Computed values

formula, space group, system, functional, remark, result
CeMg, "Pm-3m, cubic", +1.6% axial strain in the [001] direction, PW91, doubtful, density of states N(E) averaged over approximately E_F ± 0.2 eV 3.466 states/eV per atom
epsilon-W2C, -, under biaxial strain of +1.2% in the (10-10) plane, r2SCAN, -, density of states N(E) averaged over approximately E_F ± 0.2 eV 0.561 states/eV per atom; strain-induced change in total energy 6.791 meV atom⁻¹; half-trace of the in-plane stress tensor (compression negative) 7.235 GPa
HfTaGeO6, "Imm2, orthorhombic", at 5 GPa, r2SCAN, -, density of states N(E) averaged over approximately E_F ± 0.2 eV 0.092 states/eV per atom
TaAs, P-6m2, -, WC, -, density of states N(E) averaged over approximately E_F ± 0.2 eV 0.150 states/eV per atom; average band velocity magnitude at E_F 3.826 10⁵ m/s
1T-TiSe2, P-3m1, +2% biaxial strain in the (0001) plane, rev-vdW-DF2, "doubtful: the average over energy may be far from the value at the Fermi level itself, and can even change the other way", density of states N(E) averaged over approximately E_F ± 0.2 eV 0.344 states/eV per atom
CdPbAs2, "P-4m2, tetragonal", at 4 GPa, PBEsol, doubtful, density of states N(E) averaged over approximately E_F ± 0.2 eV 0.118 states/eV per atom
CdVO2Se, "P4/mmm, tetragonal", -, PBE, -, density of states N(E) averaged over approximately E_F ± 0.2 eV 0.339 states/eV per atom; spin polarization P close to the Fermi level 68.33 %; maximum spin magnetic moment on a single atom 0.830 Bohr magnetons
BaTiGe, "P4/nmm, tetragonal", under biaxial strain of +1.6% in the (001) plane, r2SCAN, -, density of states N(E) averaged over approximately E_F ± 0.2 eV 1.195 states/eV per atom; strain-induced change in total energy 3.800 meV atom⁻¹; half-trace of the in-plane stress tensor (compression negative) 1.215 GPa
TiVSi4, F222, "+2% biaxial strain in the (100) plane, other dimensions held", LDA, -, density of states N(E) averaged over approximately E_F ± 0.2 eV 0.368 states/eV per atom
ordered Hf0.25Ti0.75Si, "Pm, monoclinic", -, WC, -, density of states N(E) averaged over approximately E_F ± 0.2 eV 0.303 states/eV per atom
IrNiGeSi, "Pm, monoclinic", under biaxial strain of -1.5% in the (001) plane, PBEsol, -, density of states N(E) averaged over approximately E_F ± 0.2 eV 0.341 states/eV per atom; strain-induced change in total energy 6.015 meV atom⁻¹; half-trace of the in-plane stress tensor (compression negative) -4.655 GPa
TiMoGe2Si2, "C2, monoclinic", -, optB86b-vdW, -, density of states N(E) averaged over approximately E_F ± 0.2 eV 0.459 states/eV per atom
NaAlSi, "P4/nmm, tetragonal", under biaxial strain of +1% in the (110) plane, PBE, -, density of states N(E) averaged over approximately E_F ± 0.2 eV 0.136 states/eV per atom; strain-induced change in total energy 0.669 meV atom⁻¹; half-trace of the in-plane stress tensor (compression negative) 0.642 GPa
NbWS3Te, "P3m1, trigonal", under biaxial strain of -1.6% in the (0001) plane, PBE+D3(BJ), -, density of states N(E) averaged over approximately E_F ± 0.2 eV 0.474 states/eV per atom; strain-induced change in total energy 7.961 meV atom⁻¹; half-trace of the in-plane stress tensor (compression negative) -3.970 GPa
CoNiSn2, "Pmm2, orthorhombic", "under uniaxial strain of +2.4% in the [100] direction, other dimensions fixed", PBE, -, density of states N(E) averaged over approximately E_F ± 0.2 eV 0.627 states/eV per atom; average band velocity magnitude at E_F 2.748 10⁵ m/s; spin polarization P close to the Fermi level -56.06 %; maximum spin magnetic moment on a single atom 0.538 Bohr magnetons; strain-induced change in total energy 3.779 meV atom⁻¹; uniaxial stress (tension positive) 2.729 GPa
TiMo7, C2/m, -1% uniaxial strain along [001], LDA, -, density of states N(E) averaged over approximately E_F ± 0.2 eV 0.497 states/eV per atom; uniaxial stress (tension positive) -2.754 GPa
HfTi2V2N5, R-3m, +1.6% uniaxial strain along [0001], r2SCAN, -, density of states N(E) averaged over approximately E_F ± 0.2 eV 0.494 states/eV per atom; strain-induced change in total energy 2.718 meV atom⁻¹; uniaxial stress (tension positive) 5.721 GPa
CuInSSe, "R3m, rhombohedral", -, LDA, -, density of states N(E) averaged over approximately E_F ± 0.2 eV 0.460 states/eV per atom; average band velocity magnitude at E_F 4.350 10⁵ m/s
Co2Cu, "P4/mmm, tetragonal", -, WC, -, density of states N(E) averaged over approximately E_F ± 0.2 eV 1.351 states/eV per atom; average band velocity magnitude at E_F 2.547 10⁵ m/s; spin polarization P close to the Fermi level -81.05 %; maximum spin magnetic moment on a single atom 1.733 Bohr magnetons
In2Ag3Ge2, "C2/m, monoclinic", -, LDA, doubtful: it relaxed to a cell whose proportions differ from the given one's by over 8%, density of states N(E) averaged over approximately E_F ± 0.2 eV 0.307 states/eV per atom
AgCu2AuSn2, "I4mm, tetragonal", at 3 GPa, PBEsol, -, density of states N(E) averaged over approximately E_F ± 0.2 eV 0.303 states/eV per atom
MnFeCo3Ni3, "P4mm, tetragonal", keeping the MnFePd3Ni3 lattice, rSCAN, -, density of states N(E) averaged over approximately E_F ± 0.2 eV 0.712 states/eV per atom; spin polarization P close to the Fermi level -54.05 %; maximum spin magnetic moment on a single atom 3.882 Bohr magnetons
AuNiCu4Ga4, "P4mm, tetragonal", -, PBE, "doubtful: the k-mesh, or the interpolation on it, may be too coarse", density of states N(E) averaged over approximately E_F ± 0.2 eV 0.356 states/eV per atom
MoSi4C5, "P3m1, trigonal", "under uniaxial strain of +3% in the [0001] direction, other dimensions fixed", GFN1-xTB (tight binding), -, density of states N(E) averaged over approximately E_F ± 0.2 eV 0.331 states/eV per atom; strain-induced change in total energy 10.59 meV atom⁻¹; uniaxial stress (tension positive) 7.866 GPa
hexagonal close-packed Y, -, -, rSCAN, -, density of states N(E) averaged over approximately E_F ± 0.2 eV 1.805 states/eV per atom
PdAuSn8, "C222, orthorhombic", +1.6% axial strain in the [010] direction, PBEsol, doubtful, density of states N(E) averaged over approximately E_F ± 0.2 eV 0.432 states/eV per atom; strain-induced change in total energy 0.518 meV atom⁻¹
TaWCr2P4, Amm2, at 6 GPa, r2SCAN, -, density of states N(E) averaged over approximately E_F ± 0.2 eV 0.372 states/eV per atom
CaAg3, "I4/mmm, tetragonal", -, r2SCAN, -, density of states N(E) averaged over approximately E_F ± 0.2 eV 0.374 states/eV per atom; average band velocity magnitude at E_F 9.190 10⁵ m/s
Ba2TaRuO6, "P4/mmm, tetragonal", -, PBEsol, -, density of states N(E) averaged over approximately E_F ± 0.2 eV 0.357 states/eV per atom; spin polarization P close to the Fermi level -14.69 %; maximum spin magnetic moment on a single atom 0.532 Bohr magnetons
TaWO4, P-6m2, -, PBEsol, -, density of states N(E) averaged over approximately E_F ± 0.2 eV 0.501 states/eV per atom
ordered Hf0.5Zr0.5NbSe4, -, 2D sheet, PBE, -, density of states N(E) averaged over approximately E_F ± 0.2 eV 0.438 states/eV per atom
MoSiC2, "R3m, rhombohedral", -, LDA, -, density of states N(E) averaged over approximately E_F ± 0.2 eV 0.405 states/eV per atom; average band velocity magnitude at E_F 3.058 10⁵ m/s